{"compound": "Ca4SrSi2", "space_group": "#15", "method": "r²SCAN", "formation energy from the elements [eV atom⁻¹]": -0.38}
{"compound": "TaSn", "space_group": "R-3m", "method": "r²SCAN", "formation energy from the elements [eV atom⁻¹]": 0.00}
{"compound": "Cu3Ti3Sb4", "space_group": "#160", "method": "r2SCAN+rVV10", "formation energy from the elements [eV atom⁻¹]": -0.29}
{"compound": "ferric selenide", "space_group": "#59", "method": "r2SCAN+rVV10", "formation energy from the elements [eV atom⁻¹]": -0.31}
{"compound": "GaCoMn2", "space_group": "#44", "method": "r²SCAN", "formation energy from the elements [eV atom⁻¹]": -0.23}
{"compound": "ordered Ga0.2Al0.8N", "space_group": "#9", "method": "r²SCAN", "formation energy from the elements [eV atom⁻¹]": -1.43}
{"compound": "Hf2TiO5", "space_group": "P1", "method": "r2SCAN+U", "formation energy from the elements [eV atom⁻¹]": -3.46}
{"compound": "YScO4", "space_group": "#74", "method": "r²SCAN", "formation energy from the elements [eV atom⁻¹]": -3.09}
{"compound": "YSr2PSe6", "space_group": "#140", "method": "r²SCAN", "formation energy from the elements [eV atom⁻¹]": -1.26}
{"compound": "ZrGaSc2MgN5", "space_group": "#156", "method": "r²SCAN", "formation energy from the elements [eV atom⁻¹]": -1.58}
{"compound": "Au3SbSe4", "space_group": "#2", "method": "r2SCAN+rVV10", "formation energy from the elements [eV atom⁻¹]": -0.13}
{"compound": "WSnRaO6", "space_group": "#149", "method": "r²SCAN", "formation energy from the elements [eV atom⁻¹]": -2.40}